- (1 1 0)-oriented Co<sub>4</sub>Pt surface (I4/m, tetragonal), 4.0 Å film: PBEsol+SOC N(E) within ~0.2 eV of E<sub>F</sub> 1.420 states/eV per atom, maximum site-projected spin moment 1.960 μB, largest absolute orbital contribution to an atom's magnetic moment 0.099 μB
- AlGa7B16 (P6/mmm): DFT-r2SCAN mass density 5.132 g/cc, ⟨d<sub>NN</sub>⟩ 1.991 Å, cell parameter a 6.097 Å, lattice parameter c 6.915 Å, average distance between Al and its 12 nearest neighbours 2.431 Å, average distance between Ga and its 12 nearest neighbours 2.472 Å
- AlC<sub>4</sub>Ge<sub>27</sub> (Cm, monoclinic): DFT-PBEsol N(E) within ~0.4 eV of E<sub>F</sub> 0.144 states/eV per atom
- Ba<sub>2</sub>In<sub>3</sub>SnZn<sub>4</sub> (P-4m2, tetragonal), Au<sub>Zn</sub> (site 2 of 3), 1 in 16: DFT-HSE06 substitution energy -0.51 eV
- Mg3Ga2Al, (010) film, about 7 Å thick ({001} on the underlying tetragonal axes), with Ag for the outermost Mg: DFT-PBEsol N(E) within ~0.2 eV of E<sub>F</sub> 0.469 states/eV per atom
- S<sub>3</sub>Sb<sub>2</sub> (P2<sub>1</sub>/m, monoclinic), nanosheet, 2 layers: rVV10 electron effective mass 0.30 mₑ
- Nb<sub>3</sub>Ta<sub>4</sub>W<sub>3</sub> (Amm2, orthorhombic): DFT-r2SCAN mass density 14.95 g/cc, ⟨d<sub>NN</sub>⟩ 2.803 Å, cell parameter a 4.593 Å, lattice constant b 4.589 Å, lattice parameter c 16.38 Å, average distance between W and its 8 nearest neighbours 2.792 Å
- ScHf2Pt2 (P4/mbm), neutral Pt vacancy, 30-atom cell, from the pure elements: DFT (LDA) (remark: doubtful: it includes the strain energy of another functional's geometry) ΔE<sub>f</sub> 3.83 eV
- Fe<sub>2</sub>Ni<sub>2</sub>PdPt (P4/mmm, tetragonal): MACE-MPA-0 (machine-learned potential) enthalpy of formation -0.05 eV per atom
- (1 1 0)-oriented Se<sub>4</sub>Ti<sub>3</sub> surface (C2/m, monoclinic), 13.3 Å film: DFT-r2SCAN ⟨d<sub>NN</sub>⟩ 2.497 Å, slab thickness between the outermost nuclei 13.00 Å, shortest interatomic distance 2.397 Å
- ScCoFeSi2 (I-4m2), Os substituting for Fe, 1 in 5: DFT (LDA) (remark: doubtful: it includes the strain energy of another functional's geometry) substitution energy 0.52 eV
- Cu<sub>4</sub>InMn (P6<sub>3</sub>mc, hexagonal): DFT-r2SCAN magnetic moment per atom 0.73 μ_B/atom
- N<sub>2</sub>RaTh (P6<sub>3</sub>/mmc, hexagonal), Ar<sub>i</sub><sup>0</sup>, 32-atom cell, from the pure elements: r²SCAN+D3(BJ)-ATM ΔE<sub>f</sub> 5.93 eV
- BaCaS2 (P63/mmc), Pb substituting for Ca, 1 in 8: DFT-HSE06 (remark: doubtful: it includes the strain energy of another functional's geometry) substitution energy 3.47 eV
- Ta2Mo5 (R-3m), (0001) surface, 6.4 Å film: DFT-r2SCAN (remark: doubtful) N(E) within ~0.2 eV of E<sub>F</sub> 0.831 states/eV per atom
- NbO<sub>10</sub>Ta<sub>2</sub>V (P-4m2, tetragonal): TPSS (remark: doubtful) electron effective mass 0.70 mₑ